Calculated properties

According to r2SCAN meta-GGA, Ag2HgGeTe2Se2 (C2) has a formation energy of -0.18 eV per atom. At the r²SCAN+rVV10 level, MgGa2SnN4 (Pc) shows a formation energy of -0.62 eV per atom. At the r2SCAN meta-GGA level, ZrPtSi (Pnma) shows a formation energy of -1.24 eV per atom. According to r2SCAN meta-GGA, LiLa3Al2 (P-3m1) has a formation energy of -0.27 eV per atom. As measured, NaSb (P21/c) has a formation enthalpy of -66.2 kJ/mol. According to r2SCAN meta-GGA, NaSb (P2_1/c) has a formation energy of -0.46 eV per atom. According to r2SCAN meta-GGA, CdIn2Pb3 (Cmmm) has a formation energy of 0.04 eV per atom. According to r2SCAN meta-GGA, Sr3ZnO (Pm-3m) has a formation energy of -1.20 eV per atom. According to r2SCAN meta-GGA, Cu2InAlTeS3 (P1) has a formation energy of -0.67 eV per atom. At the r2SCAN meta-GGA level, 2H-CuScO2 (P6_3/mmc) shows a formation energy of -2.59 eV per atom. At the r²SCAN+rVV10 level, Bi2AsSe (R-3m) shows a formation energy of -0.11 eV per atom. Experimentally, Ba2Si3O8 (P21/c) has a formation enthalpy of -965.4 kcal/mol, or -3.22 eV/atom (298 K). According to r2SCAN meta-GGA, Ba2Si3O8 (P2_1/c) has a formation energy of -3.20 eV per atom. At the r2SCAN meta-GGA level, Y3Se4 (Cmmm) shows a formation energy of -2.17 eV per atom. At the r2SCAN meta-GGA level, HgBeS2 (I-42d) shows a formation energy of -0.69 eV per atom. According to r2SCAN meta-GGA, NbVSi4 (P2) has a formation energy of -0.47 eV per atom. At the r2SCAN meta-GGA level, AgSn2Sb3 (P-3m1) shows a formation energy of 0.09 eV per atom. According to HSE06 hybrid DFT, Cs2MgS2 (Ibam) has a formation energy of -1.40 eV per atom. According to r2SCAN meta-GGA, MnFe5 (Cmmm) has a formation energy of 0.08 eV per atom. According to r2SCAN meta-GGA, Cu2Ga2Te3S (C2) has a formation energy of -0.41 eV per atom. According to r²SCAN+rVV10, In3SbS6 (P2_1/m) has a formation energy of -0.64 eV per atom. In experiments on Sn2S3 (Pnma), the formation enthalpy is -263.59 kJ/mol (298 K). At the optB86b-vdW level, Sn2S3 (P-3m1) shows a formation energy of -0.43 eV per atom. At the r2SCAN meta-GGA level, L10 FePd (P4/mmm) shows a formation energy of -0.12 eV per atom. According to r2SCAN meta-GGA, ordered Zr0.75Ti0.25N (Pm-3m) has a formation energy of -1.89 eV per atom. According to r2SCAN meta-GGA, Sc4Bi3Se (R-3m) has a formation energy of -1.06 eV per atom. At the r²SCAN+U level, Zn3Mn3(AsO4)4 (P2_1/c) shows a formation energy of -1.68 eV per atom. At the HSE06+D3 level, ScGaS3 (Cmc2_1) shows a formation energy of -1.41 eV per atom. At the r2SCAN meta-GGA level, TiTa5C4 (C2/m) shows a formation energy of -0.70 eV per atom. According to r2SCAN meta-GGA, Ag2GaAlO4 (C2/m) has a formation energy of -1.80 eV per atom. According to r2SCAN meta-GGA, TiBi2H (R3m) has a formation energy of -0.19 eV per atom. At the r²SCAN+rVV10 level, RbCaIBr2 (P4mm) shows a formation energy of -2.04 eV per atom. At the r2SCAN meta-GGA level, Mn5Ge (Cmmm) shows a formation energy of -0.09 eV per atom. According to r2SCAN meta-GGA, C14 ScRu2 has a formation energy of -0.41 eV per atom. At the PBE0 level, Sr2Ga6O11 (Pnnm) shows a formation energy of -2.24 eV per atom.